Calculated properties

| Compound | System | Method | Remark | Energy of mixing from HfSe2 and HfS2 as such sheets [meV/atom] |
|---|---|---|---|---|
| Hf2Se3S | sheet | TPSS | doubtful: it includes the strain energy of another functional's geometry | 1.654 |
| Hf₃Se₂S₄ | freestanding sheet | revPBE | doubtful: it includes the strain energy of another functional's geometry | -0.200 |